DFT results

[DFT (r2SCAN)] Al4Pu4O11 [Pm]: m*_h,a = 0.98 m_e, hole mass parallel to the c-axis = 2.8 m_e, m_h* (∥ b) = 5.5 m_e
[r2SCAN+rVV10] Cu3SeI [P1]: m*_h,a = 0.18 m_e, m_h* (2° from b*) = 0.79 m_e, effective mass of holes along c* = 26 m_e
[DFT (r2SCAN)] Lu(TeO3)F [P21/m]: hole eff. mass (3° from bc-plane normal) = 0.93 m_e, effective mass of holes at 3° to the c-axis = 3.0 m_e, m_h* (∥ b) = 20 m_e
[r2SCAN+rVV10] RbTlGeI4 [I4mm]: hole effective mass in the ab plane = 0.071 m_e